| Formula | Case | Method | Remark | Ionization energy shift with respect to the bare film (referenced to the bulk band edge, average of both faces) [eV] |
|---|---|---|---|---|
| freestanding (110)-oriented film of rocksalt MgO (Fm-3m, 10 cation layers thick) | 2×2 cell, with 2 × (O replaced by NH) on each face per 50 Å² cell | one-shot HSE06 on r2SCAN+rVV10 orbitals and geometries | not checked against measurements; sensitive to the arrangement of H | 0.17 |
| free-standing TiO<sub>2</sub>(110) thin film (rutile, P42/mnm, 4 cation layers) | 2×1 cell, with 5 H2O taken up on each face per 38 Å² cell | one-shot HSE06 on r2SCAN+rVV10 orbitals and geometries | not checked against measurements; some molecules are loosely bound and turn easily; sensitive to the arrangement of H | -0.83 |
| nonpolar o-phase (Pbcn) ZrO<sub>2</sub> (110) film with 4 layers of metal ions and vacuum on both sides | indexed on a 5.0 × 5.6 × 5.2 Å cell, with 3 H2O taken up on each face per 39 Å² cell | one-shot HSE06 on r2SCAN+rVV10 orbitals and geometries | not checked against measurements; the Pbcn crystal isn't quite a minimum; it may have no barrier to the lower form; some molecules are loosely bound and turn easily; sensitive to the arrangement of H; only metastable | 0.72 |
| unsupported 6-cation-layer slab model of the (100) surface of cubic fluorite CeO<sub>2</sub> (Fm-3m) | with 4 H2O taken up on each face per 29 Å² cell | one-shot HSE06 on r2SCAN+rVV10 orbitals and geometries | not checked against measurements; some molecules are loosely bound and turn easily; sensitive to the arrangement of H | -0.27 |